{"formula": "ordered Hf₀.₂₅Ti₀.₂₅Zr₀.₅Se₀.₅Te₁.₅", "sg": "P1, no. 1", "xc": "HSE06+D3(BJ)", "remark": "doubtful: it includes the strain energy of another functional's geometry", "alloy formation enthalpy from the Cm parent compounds HfZrSeTe₃ and TiZrSeTe₃ [meV/atom]": 4.548}